crystal & space group & theory & shear modulus [GPa] & Young's modulus [GPa] & Poisson ratio & density [g/cm³] & hydrostatic bulk modulus [GPa] & universal anisotropy index \\
\hline
C$_2$H$_9$Cl$_2$NNiO$_4$ & No. 4 & r²SCAN+U+rVV10 & 14.7 & 38.1 & 0.29 & 2.21 & 30.6 & 0.29 \\
Si$_2$SnSr$_5$ & No. 140 & r²SCAN & 24.9 & 59.8 & 0.20 & 3.73 & 33.1 & 0.28 \\
CaBr2·4H2O & P-1 & r²SCAN+rVV10 & 13.0 & 33.7 & 0.29 & 2.66 & 27.1 & 0.82 \\
CCo$_2$FeIn & No. 123 & r²SCAN & 89.4 & 232 & 0.30 & 8.71 & 190 & 0.50 \\
CaAgNiF6 & C2/c & r²SCAN+U & 22.8 & 61.5 & 0.35 & 4.36 & 59.8 & 1.0 \\
Ta3CoAl2N & Fd-3m & r²SCAN & 156 & 381 & 0.22 & 11.8 & 228 & 0.00 \\
Ga$_3$InPd$_4$ & No. 146 & r²SCAN & 47.3 & 127 & 0.35 & 9.98 & 137 & 0.09 \\
antiperovskite Mn$_3$NZn & - & r²SCAN & 79.1 & 198 & 0.25 & 6.62 & 132 & 0.00 \\
AlNiO$_8$W$_2$ & No. 1 & r²SCAN+U & 96.1 & 249 & 0.30 & 7.79 & 203 & 0.21 \\
HfMo$_8$Zr$_3$ & No. 160 & r²SCAN & 63.5 & 172 & 0.36 & 9.28 & 199 & 0.06 \\
IrB & Cmcm & r²SCAN & 82.5 & 219 & 0.33 & 14.7 & 192 & 3.9 \\
Li$_7$Nb$_8$O$_{24}$ & No. 1 & r²SCAN & 64.8 & 162 & 0.25 & 4.59 & 109 & 0.08 \\
C$_{15}$H$_{13}$N$_3$O$_2$ & No. 2 & r²SCAN+rVV10 & 6.0 & 15.5 & 0.29 & 1.46 & 11.3 & 2.3 \\
Cs$_3$Mn$_3$O$_{16}$V$_4$ & No. 2 & r²SCAN+U & 20.7 & 52.5 & 0.27 & 3.89 & 34.7 & 1.4 \\
CuY$_2$Zr & No. 123 & r²SCAN & 33.4 & 85.7 & 0.28 & 5.73 & 65.1 & 0.73 \\
Rh5GaAl4 & P4/mmm & r²SCAN & 109 & 280 & 0.28 & 8.67 & 216 & 0.03 \\